DFT results

AlGaCu2O4 (P-3m1, No. 164), +1.6% biaxial strain parallel to (0001), zero out-of-plane strain
functional: revTPSS
strain energy: 4.571 meV per atom
average in-plane stress (tensile positive): 5.216 GPa

CdCu2GeTe4 (I-4, No. 82), -3% equibiaxial strain in (001)
functional: PBEsol
mean atomic volume: 27.5 Å³/atom

TaGaSrO5 (C2/c, No. 15)
functional: MACE-MPA-0 (machine-learned potential)
mean atomic volume: 14.2 Å³/atom

CaBa2B2O6 (R-3m, No. 166)
functional: r²SCAN
crystallographic density D_x: 4.707 g/cc
average distance from each atom to its closest neighbor: 1.729 Å
a: 5.501 Å
cell length c: 17.46 Å
mean Ca-site bond distance (CN = 6): 2.313 Å